compound, symmetry, case, method, surface energy per unit area [J/m^2]
monoclinic Ti3Cu2O8, "C2/m, #12", (31-1) surface, r2SCAN+U+rVV10, 0.90
Hf2Cu2Ga3, Cmcm, (010) surface, r2SCAN, 1.78